Calculated properties

When a La-for-Zr substitution neighboring an interstitial H atom (La(Zr)–Hᵢ) in baddeleyite (zirconia) (charge +1, spin 1/2, about C1 symmetry, nucleus: Zr with 7 O at 2.03 to 2.45 Å, 2.06 Å from the atom with the most spin) is calculated with DD-PBE0 on HSE06 geometries (remark: a lower, rearranged state exists; the isotropic part is numerically unsure by about 3 MHz; the isotropic part lacks core polarization), the isotropic component of the ⁹¹Zr hyperfine tensor is 13.4 MHz. When a N-for-O substitution neighboring a N-for-O substitution (N(O)–N(O)) in ordered Hf₀.₅Zr₀.₅O₂ (Pc, monoclinic) (polar orthorhombic phase, Hf and Zr in alternate (001) planes, charge +1, spin 1/2, on the O site with 1 Hf and 2 Zr at a mean 2.11 Å and the O site with 1 Hf and 2 Zr at a mean 2.11 Å, about C1 symmetry, nucleus: Zr with 5 O at 2.05 to 2.22 Å and 2 N at 2.06 to 2.20 Å, 2.06 Å from the atom with the most spin) is calculated with PBEsol on HSE06 geometries (remark: the isotropic part is numerically unsure by about 3 MHz; the isotropic part lacks core polarization), the isotropic component of the ⁹¹Zr hyperfine tensor is 8.32 MHz.